Crystal, System, Theory, Remark, Result
aqueous cleavage of the Hf-N bond of Hf(NH2)3-NHHf(NH2)3 (a cluster model of a nitrogen-rich nitride of Hf) by H2O2 (keeping its O-O bond), "3 further explicit waters, etchant at 1 mol/L, a path on which the metal first binds the new group", PBE0-D3(BJ)/SMD//B3LYP-D4, "this method missed its lab check; includes the metal's uptake of water; the metal may hold too few waters; forms with a further bridge, which can be much lower, were left out", "ΔG of the reactant complex vs. separated reactants (25 °C) -321.3 kJ mol⁻¹; first transition-state free energy referenced to the reactants at infinite separation (hafnium–oxygen bond formation, 25 °C) -307.2 kJ mol⁻¹; Gibbs energy change at 25 °C from the separated reactants to the first intermediate (bond uncleaved, metal bearing a new group other than water) -383.7 kJ mol⁻¹; ΔG(separated reactants → transition state 2) for forming the Hf–O bond at 25 °C -358.3 kJ mol⁻¹; Gibbs energy of the 2nd intermediate with respect to the infinitely separated reactants at 25 °C (bond retained, new group other than water coordinated to the metal) -459.4 kJ mol⁻¹; G_rel of the product complex (25 °C, reference: infinitely separated reactants) -424.8 kJ mol⁻¹"
splitting of the Si–Si bond of the SiGe model cluster SiH(GeH3)2-SiH3 with water as both reactant and solvent, "3 further explicit waters, in pure water, direct path with no adduct", r2SCAN-D4/SMD//B3LYP-D4, this method missed its lab check, "ΔG of the reactant complex vs. separated reactants (25 °C) 19.9 kJ mol⁻¹; free energy of the first transition state (Si–O bond formation, Si–Si bond breaking and hydrogen transfer) with respect to the isolated reactants at 25 °C 144.0 kJ mol⁻¹; G_rel of the intermediate after bond scission and attachment of a new group to the center (25 °C, reference: separated reactants) 123.4 kJ mol⁻¹; G_rel of the product complex (25 °C, reference: infinitely separated reactants) -31.1 kJ mol⁻¹"
H2O2-mediated Y–O bond scission in the Y2O3 model cluster Y(OH)F(H2O)-OY(OH)2(H2O) in water without cleavage of the etchant's O–O bond, "3 further explicit waters, etchant at 1 mol/L, a path on which the metal first binds the new group", ωB97M-V/C-PCM//B3LYP-D4, "this method missed its lab check; includes the metal's uptake of water; the metal may hold too few waters; forms with a further bridge, which can be much lower, were left out", "ΔG of the reactant complex vs. separated reactants (25 °C) -87.0 kJ mol⁻¹; Gibbs energy of activation for TS1 measured from the separated reactants (Y-O formation and H transfer, 25 °C) -70.7 kJ mol⁻¹; G(intermediate) − G(separated reactants) at 25 °C (bond intact, new non-aqua ligand on the metal) -133.9 kJ mol⁻¹; free energy of the second transition state (Y–O bond breaking) relative to the isolated reactants at 25 °C -77.2 kJ mol⁻¹; G_rel of the product complex (25 °C, reference: infinitely separated reactants) -58.1 kJ mol⁻¹"
the aqueous oxidation of the Si-Si bond of Si(OH)3-SiH3 (a cluster model of silicon) by HOCl, "3 further explicit waters, etchant at 1 mol/L, one-step oxidation", DLPNO-CCSD(T)/CBS//B3LYP-D4 plus ωB97M-V/SMD solvation, this method missed its lab check, "ΔG of the reactant complex vs. separated reactants (25 °C) 23.2 kJ mol⁻¹; Gibbs energy of the transition state relative to the separated reactants (2 Si-O bonds form, Si-Si breaks, O-Cl breaks and 3 H transfers, 25 °C) 83.3 kJ/mol; G_rel of the product complex (25 °C, reference: infinitely separated reactants) -467.3 kJ mol⁻¹"